1. cubic palladium monotelluride (Fm-3m): DFT (r2SCAN) density of states within about 0.2 eV of the Fermi energy 0.573 states/eV per atom, average vF 10.06 10⁵ m/s, G_VRH 26.06 GPa, aggregate Young's modulus Y (VRH) 72.09 GPa, structural energy difference relative to the P63/mmc form 63.52 meV atom⁻¹, Voigt-Reuss-Hill Poisson ratio ν_VRH 0.383
2. tetragonal Co2Ag3Al3 (P4/mmm), at a pressure of 10 GPa: r²SCAN+rVV10 density of states within about 0.2 eV of the Fermi energy 0.340 states/eV per atom, spin polarization P close to the Fermi level -12.29 %, largest local magnetic moment (spin contribution) 1.072 Bohr magnetons
3. hexagonal YPd2Sb (P63/mmc): DFT-PBEsol density of states within about 0.2 eV of the Fermi energy 0.602 states/eV per atom
4. Li2CaAsP (I4mm): DFT (r2SCAN) density of states within about 0.2 eV of the Fermi energy 0.074 states/eV per atom
5. L21 ZrCo2Ga, +2% equibiaxial strain in (001), other strain components zero: DFT (LDA) density of states within about 0.2 eV of the Fermi energy 0.667 states/eV per atom, average vF 2.614 10⁵ m/s, spin polarization P close to the Fermi level 28.87 %, largest local magnetic moment (spin contribution) 0.454 Bohr magnetons, magnetocrystalline anisotropy K per atom (K > 0 for an easy axis) -0.005 meV atom⁻¹, Ku -0.057 MJ/m³
6. cubic Ni3GaC (Pm-3m): r²SCAN+rVV10 density of states within about 0.2 eV of the Fermi energy 0.416 states/eV per atom
7. orthorhombic TiW2TaSi4 (Pmm2): DFT (r2SCAN) (remark: doubtful) density of states within about 0.2 eV of the Fermi energy 0.384 states/eV per atom
8. orthorhombic MgZr4N5 (Immm), ε_biax = +3% in the (001) plane: BEEF-vdW density of states within about 0.2 eV of the Fermi energy 0.270 states/eV per atom, E_strain 29.97 meV atom⁻¹, mean in-plane stress (negative in compression) 13.04 GPa